compound  symmetry  system  theory  remark  result  lab value
Mn2OsN  P-6m2  -  r2SCAN meta-GGA  -  volumetric mass density 11.92 g cm⁻³; decomposition energy ΔE_d (compound minus competing phases) 177 meV/atom; crystal binding energy relative to isolated atoms 5.06 eV per atom; density of states at the Fermi level 0.57 per eV per atom  -
trigonal Au3 Cs1 S2  No. 164  temperature: 300  r2SCAN meta-GGA  -  lattice thermal conductivity κ_L in the c direction at 300 K from the phonon BTE with the r2SCAN functional 0.23 W/(m·K)  -
trigonal C1 V2  No. 164  -  r2SCAN meta-GGA  -  total magnetic moment per atom 0.00 μ_B/atom  -
ZnSiSb2  I-42d  carriers: electrons  full matrix elements in PBEsol, on HSE06's bands  not converged  full-matrix-element electron mobility 980 cm²/Vs  -
rhombohedral Hf3 N4 Ti1  No. 166  spin-orbit: if heavy  Eliashberg theory (on r²SCAN's linear response, with PBEsol's spin-orbit correction)  -  ξ_0 (clean limit, r2SCAN + any SOC correction) 47 nm; relative spread of the superconducting gap over the Fermi surface (r2SCAN, with any SOC correction) 39 %; r2SCAN λ⟨ω²⟩ with spin-orbit correction where applied 1108 meV²  -
OF2  Aea2  -  r2SCAN meta-GGA  -  calculated energy band gap 3.52 eV  -
tetragonal Ru3 Sn1 Ta2 Ti1 W3  No. 129  -  r2SCAN meta-GGA  -  enthalpy of formation -0.39 eV per atom  -
monoclinic O5 Ta1 V1  No. 9  -  r²SCAN+U+rVV10  -  wavenumber of the softest optical phonon 96 1/cm; highest zone-centre phonon wavenumber with the longitudinal-optical (LO) correction 1006 1/cm; width of the range with a negative dielectric constant within the 770–1250 cm⁻¹ window 0 1/cm  -
tetragonal Ba1 Hf2 K3 O12 W2  No. 115  -  r²SCAN+rVV10  -  bulk elastic modulus 195 GPa  -
orthorhombic C1 Hf4 N3  No. 65  -  r2SCAN meta-GGA  -  minimum principal-axis plasma energy ħω_p,min 6.53 eV; principal plasma energy ratio ħω_p,mid/ħω_p,max 0.94; total solar absorptance of a smooth, flat surface 19 %; luminous transmittance in daylight (10 nm film) 70 %; plasmonic figure of merit −ε′/ε″ at 532 nm 2.87; reflectivity at 532 nm 79 %  -
orthorhombic Al1 Cs1 Sb4  No. 62  temperature: 600, bands: hse06, carriers: electrons, doping: 19  AMSET without the carriers' screening of phonons (r²SCAN's bands fitted to HSE06's, with spin-orbit coupling)  -  Fröhlich scattering fraction for electrons in the impurity-free crystal at 600 K 82 %; intrinsic electron–polar-phonon scattering rate at 600 K 35.9 per ps; σ (AMSET, n_e = 10¹⁹ cm⁻³, T = 600 K) 197 S/cm; AMSET thermopower at n = 10¹⁹ cm⁻³ and T = 600 K -254 μV/K  -
cubic antiperovskite Mg3SbN  -  -  Meep, on r²SCAN with the gap of HSE06  -  extinction ratio of the wire grid at 365 nm 27.2 dB; optical transmission through the wire-grid polarizer (WGP) at 365 nm 60 %  -
sphalerite-type CdTe  -  -  HSE06 hybrid DFT  -  calculated min. direct gap 1.49 eV; volumetric mass density 5.61 g cm⁻³; decomposition energy ΔE_d (compound minus competing phases) -357 meV/atom  band gap = 1.5 eV (sphalerite, at Γ), density = 5.87 g/cm³ (cubic, 300 K)
monoclinic Ge1 Mn2 O8 Zn2  No. 12  -  r2SCAN meta-GGA  -  calculated energy band gap 1.39 eV  -
hexagonal Ba1 Cs1 Sb1  No. 194  -  r2SCAN meta-GGA  -  bulk elastic modulus 23 GPa  -
tetragonal Li4 O5 W1  No. 79  -  r²SCAN+U  -  shear modulus G 63 GPa; E-modulus 148 GPa  -